Calculated properties

At the SevenNet-l3i5 (machine-learned potential) level, Zr3Mo3GaSn [R3] (at 9 GPa) shows a volume per atom of 17.5 Å³ per atom.